| compound | case | theory | remark | result |
|---|---|---|---|---|
| C occupying one Si site near the interface between (0001)-oriented 4H-SiC and its Al2O3 overlayer | in 4H-SiC at 1.0 Å from interface 1, the Si-face (0001) side contacting Al2O3, (3C, 1O)-coordinated site | HSE | one site in one model; one charge is only metastable; includes a wider rearrangement of the stack; this method missed its lab check; includes rebonding | ε_vert(+1 → 0) − E_VBM of 4H-SiC 1.61 eV; Franck-Condon shift in the final state of the +1 → 0 charge transition 1.90 eV; offset ΔQ of the potential energy minima in the configuration coordinate diagram, +1/0 11.5 amu^½ Å |
| interstitial H near SiO2 on the (0001)/(000-1) faces of 4H-SiC, model 3 | 1.2 Å from interface 1 on the amorphous SiO2 side, Si face (0001) of 4H-SiC, q = +1: 1 C bonds, q = -1: 1 Si bonds | HSE | one site in one model; this method missed its lab check; includes rebonding | ε_vert(0 → -1) − E_VBM of 4H-SiC 3.51 eV; Franck-Condon shift in the final state of the 0 → -1 charge transition 0.79 eV; ε_vert(-1 → 0) − E_VBM of 4H-SiC 1.71 eV; Franck-Condon shift in the final state of the -1 → 0 charge transition 1.01 eV; offset ΔQ of the potential energy minima in the configuration coordinate diagram, 0/-1 2.6 amu^½ Å |